Simulation summary

KAu3Cd2 (Cmcm) | r2SCAN, with independent particles | Im(ñ) of the film at 193 nm 1.07 | film refractive index at 193 nm 0.88
GeAs2Se4 (R-3m) | r2SCAN with the gap of HSE06, with independent particles | Im(ñ) of the film at 193 nm 1.67 | film refractive index at 193 nm 0.82
Al1 Ge1 Te3 (P-31m) | r2SCAN with the gap of HSE06, with independent particles | Im(ñ) of the film at 193 nm 2.55 | film refractive index at 193 nm 1.78
orthorhombic lutetium nickelate | r2SCAN with the gap of HSE06, with independent particles | Im(ñ) of the film at 193 nm 0.61 | film refractive index at 193 nm 1.92
Al2 Gd1 Ni1 (Cmcm) | r2SCAN, with independent particles | Im(ñ) of the film at 193 nm 2.09 | film refractive index at 193 nm 1.42
Se8 Ti5 (C2/m) | r2SCAN+rVV10, with independent particles | Im(ñ) of the film at 193 nm 1.72 | film refractive index at 193 nm 1.49
Gd5 S7 (C2/m) | r2SCAN+rVV10, with independent particles | Im(ñ) of the film at 193 nm 1.76 | film refractive index at 193 nm 2.31
Ga3 Y4 Zn1 (Imm2) | r2SCAN, with independent particles | Im(ñ) of the film at 193 nm 2.34 | film refractive index at 193 nm 1.50 | layer thickness d (OD = 3, λ = 193 nm) 46 nm
Bi2 Mg1 Te4 (R-3m) | r2SCAN+rVV10 with the gap of HSE06, with independent particles | Im(ñ) of the film at 193 nm 1.46 | film refractive index at 193 nm 1.27
cubic strontium molybdenum trioxide | r2SCAN, with independent particles | Im(ñ) of the film at 193 nm 0.84 | film refractive index at 193 nm 2.05 | layer thickness d (OD = 3, λ = 193 nm) 125 nm
Mg1 Ni4 O9 (P2/c) | r2SCAN+U with the gap of HSE06, with independent particles | Im(ñ) of the film at 193 nm 0.71 | film refractive index at 193 nm 1.33
O8 Sn1 Zr3 (P1) | r2SCAN with the gap of HSE06, with independent particles | Im(ñ) of the film at 193 nm 0.44 | film refractive index at 193 nm 2.90
α-sodium monouranate | r2SCAN with the gap of HSE06, with independent particles | Im(ñ) of the film at 193 nm 0.65 | film refractive index at 193 nm 1.86
Fe8Ni (I4/mmm) | r2SCAN, with independent particles | Im(ñ) of the film at 193 nm 1.63 | film refractive index at 193 nm 0.88 | layer thickness d (OD = 3, λ = 193 nm) 70 nm
MgZrAl2 (P4/mmm) | r2SCAN, with independent particles | Im(ñ) of the film at 193 nm 2.81 | film refractive index at 193 nm 1.15 | layer thickness d (OD = 3, λ = 193 nm) 39 nm
Cu2 Ni3 Se8 (R-3m) | r2SCAN, with independent particles | Im(ñ) of the film at 193 nm 1.22 | film refractive index at 193 nm 1.98
crednerite CuMnO2 | r2SCAN+U with the gap of HSE06, with independent particles | Im(ñ) of the film at 193 nm 1.62 | film refractive index at 193 nm 2.14
Bi5 S2 Se5 (C2/m) | r2SCAN, with independent particles | Im(ñ) of the film at 193 nm 1.63 | film refractive index at 193 nm 0.94 | layer thickness d (OD = 3, λ = 193 nm) 70 nm
MnFeCo2 (P4/mmm) | r2SCAN, with independent particles | Im(ñ) of the film at 193 nm 1.83 | film refractive index at 193 nm 0.95
In7 La3 Pt4 (C2/m) | r2SCAN, with independent particles | Im(ñ) of the film at 193 nm 1.90 | film refractive index at 193 nm 1.28 | layer thickness d (OD = 3, λ = 193 nm) 58 nm
Ag1 Sb2 Tb1 (P4/nmm) | r2SCAN, with independent particles | Im(ñ) of the film at 193 nm 2.11 | film refractive index at 193 nm 1.24 | layer thickness d (OD = 3, λ = 193 nm) 52 nm
Pr6IrO12 (R-3) | r2SCAN with the gap of HSE06, with independent particles | Im(ñ) of the film at 193 nm 0.62 | film refractive index at 193 nm 2.61
ordered In0.75Ga0.25P (P-43m) | r2SCAN with the gap of HSE06, with independent particles | Im(ñ) of the film at 193 nm 2.88 | film refractive index at 193 nm 1.97
ZrWMo (Imma) | r2SCAN, with independent particles | Im(ñ) of the film at 193 nm 2.99 | film refractive index at 193 nm 1.44 | layer thickness d (OD = 3, λ = 193 nm) 36 nm
Mg1 Rh4 Tm3 (R-3m) | r2SCAN, with independent particles | Im(ñ) of the film at 193 nm 1.98 | film refractive index at 193 nm 1.66 | layer thickness d (OD = 3, λ = 193 nm) 54 nm
scandium monoantimonide (P63/mmc) | r2SCAN+rVV10, with independent particles | Im(ñ) of the film at 193 nm 2.07 | film refractive index at 193 nm 1.38
dibarium nitride (R-3m) | r2SCAN, with independent particles | Im(ñ) of the film at 193 nm 1.22 | film refractive index at 193 nm 1.38
bismuth oxytelluride (I4/mmm) | r2SCAN with the gap of HSE06, with independent particles | Im(ñ) of the film at 193 nm 2.06 | film refractive index at 193 nm 1.27
Ir2 O1 Y6 (P21/c) | r2SCAN, with independent particles | Im(ñ) of the film at 193 nm 1.64 | film refractive index at 193 nm 1.42 | layer thickness d (OD = 3, λ = 193 nm) 67 nm
Sb2 Sn1 Te3 (P-3m1) | r2SCAN+rVV10, with independent particles | Im(ñ) of the film at 193 nm 1.53 | film refractive index at 193 nm 1.18
Sc1 Te4 Y2 (C2/m) | r2SCAN, with independent particles | Im(ñ) of the film at 193 nm 1.88 | film refractive index at 193 nm 1.91 | layer thickness d (OD = 3, λ = 193 nm) 56 nm
rhombohedral Sb2Te3 (R-3m) | r2SCAN+rVV10 with the gap of HSE06, with independent particles | Im(ñ) of the film at 193 nm 1.21 | film refractive index at 193 nm 1.27